[r²SCAN] the (120) twin boundary in monoclinic HfO2 (remark: from thin grains and few k-points, so it can be tenths of an eV off; a lower structure may exist): theoretical E_gap = 4.52 eV
[r²SCAN] melt-quenched amorphous InGaZnO4 (quench rate 270 K/ps), O atom (bonded to 1 In, 1 Ga and 1 Zn; 3.16 Å from the defect) at interstitial H (charge -1; as H on metal; nearest metals Zn at 1.6 Å, Ga at 2.4 Å, Ga at 2.6 Å, Zn at 3.3 Å and Zn at 3.4 Å) (remark: such values missed their lab check; a learned potential made the glass; usually not the lowest form at this charge; includes a lasting rearrangement of the glass): ¹⁷O NMR quadrupolar coupling parameter C_Q = 5.13 MHz, asymmetry η_Q of the quadrupole coupling tensor = 0.49
[HSE06+rVV10 on r2SCAN+rVV10 geometries] Hf single atom on pristine 1T-phase PtS2 monolayer, free-standing (remark: not checked against measurements): E_b for penetration through the sheet, from the most stable site = 3.00 eV
[rev-vdW-DF2 on r2SCAN+rVV10 geometries] PSG with a cation fraction P/(P + Si) of 1/9 (model Si32P4O74), reaction Si-O + NH3 → Si-NH2 + H-O of one molecule with one Si-O bond, r(Si–O) = 1.65 Å, θ(Si–O–P) = 153°, one bond selected for low E_TS, attacked Si CN = 4 (O), leaving O CN = 1 (P) + 1 (Si) (remark: the same calculation in r2SCAN+rVV10 missed its lab check on reaction energies; the glass is a bond-switching model): E(product) − E(empty glass) − E(free molecule) = 0.28 eV
[PBE0-D3(BJ)/SMD//B3LYP-D4] aqueous cleavage of the Si-B bond of SiH2(OH)-BH3⁻ (a cluster model of boron-doped silicon) by OH⁻, explicit solvation by 3 extra waters, 1 molar etchant, direct channel, not via an adduct (remark: this method missed its lab check; continuum solvation is poor at so high a charge): activation free energy at 25 °C (largest rise from the reactants or any earlier minimum) = 150.1 kJ/mol, lg(k/s⁻¹) per bond from Eyring theory at 25 °C and c(etchant) = 1 mol/L = -13.5
[B2GP-PLYP-D3(BJ)//ωB97X-D3(BJ)] dissociative attachment process e + TaCl4Br → Cl⁻ + TaCl3Br in the gas phase (remark: not checked against measurements): thermochemical threshold E_th(0 K) = 0.20 eV
[rev-vdW-DF2 on r2SCAN+rVV10 geometries] Pb single atom on pristine 1H-phase MoTe2 monolayer, free-standing (remark: not checked against measurements): through-plane migration barrier across the sheet from the landing site = 3.65 eV
[PBEsol on HSE06 geometries] silicon, defect pair of a substitutional Pt dopant and C in an interstitial position, charge +1, spin 1/2, about Cs symmetry, nucleus: Si with 1 C at 1.81 Å and 3 Si at 2.34 to 2.39 Å, 1.81 Å from the atom with the most spin: atomic spin population (Voronoi partitioning) = 0.023 electrons
[LDA] wurtzite GaN with Dy on 25% of the cation sites, stress-free, one quasi-random Ga36Dy12N48 cell, single domain (remark: the same calculation in r2SCAN+rVV10 missed its lab check): piezoelectric strain coefficient d33 = 11.1 pm/V, piezoelectric strain coefficient d31 = -5.0 pm/V, piezoelectric strain coefficient d15 = -5.0 pm/V, d33,f of a substrate-clamped film along the c axis = 6.34 pm/V
[LAK on r2SCAN geometries] non-crystalline In-Zn oxide of metal composition In:Zn = 5:1, O atom (bonded to 3 In and 1 Zn; 2.85 Å from the defect) at an O vacancy holding one H (charge +1; as H on metal; the missing O was bonded to 3 In and 1 Zn; nearest metals In at 2.0 Å, Zn at 2.5 Å, In at 2.6 Å, In at 2.8 Å and In at 3.0 Å) (remark: such values missed their lab check; a learned potential made the glass): ¹⁷O NMR quadrupolar coupling parameter C_Q = 1.16 MHz
[HSE06//r2SCAN+rVV10] fluorinated MgO(111) surface (13.1 bridging F/nm²) after substitution of 2.2 O/nm² with 2 F per O, cell area 0.92 nm² (remark: a rebuilt layer, which a real surface needn't reach): valence band edge of the top half of the slab, referenced to the vacuum level = -7.29 eV, E_CBM − E_vac for the slab's top half = -1.59 eV
[r2SCAN+rVV10] Cs single atom on pristine 1T-phase PtSe2 monolayer, free-standing, at its adsorption site: Bader charge on the Cs atom = 0.87 e, shortest cesium–selenium distance = 3.55 angstrom
[r²SCAN] amorphous In2O3 (a-In2O3), O atom (bonded to 4 In; 3.88 Å from the defect) at an O vacancy holding two H (charge 0; as two H on metals; the missing O was bonded to 4 In; nearest metals In at 2.1 Å, In at 2.4 Å, In at 2.7 Å, In at 2.8 Å and In at 3.5 Å) (remark: not checked against measurements; a learned potential made the glass; includes a lasting rearrangement of the glass; with the core hole its sign may differ): O 1s binding energy shift without final-state effects, relative to the O average in the defect-free film = 0.44 eV, initial-state chemical shift of the O 1s XPS binding energy from the same atom's defect-free value = 0.19 eV
[rev-vdW-DF2] cleavage of hydrogen from surface-bound CH3CH(CH3)NH, with CH3CH(CH3)N and H both staying adsorbed, on CoSi2(111) terminated by silicon: N–H distance in the transition state, breaking bond = 1.61 angstrom, ν_imag of the transition state (magnitude, slab frozen) = 924 1/cm, net Bader charge on the adsorbate in the activated complex = -1.18 e, zero-point energy contribution to the forward activation barrier = -0.21 eV
[optB88-vdW//rev-vdW-DF2] zirconium trialuminide(101) slab [I4/mmm, tetragonal], outer planes as cut: Al/Zr/Al/Zr at depths of 0.0/0.5/1.0/1.4 Å, axes: 4.0 × 4.0 × 17.3 Å (remark: not checked against measurements): surface formation energy (at mid-range chemical potentials) = 1.9 J m-2
[r2SCAN-D4//ωB97X-D3(BJ)] gaseous MoCl3I, name: trichloroiodomolybdenum (remark: not checked against measurements): vertical ionization potential = 8.30 eV, adiabatic ionization potential = 8.31 eV, EA_ad = 2.60 eV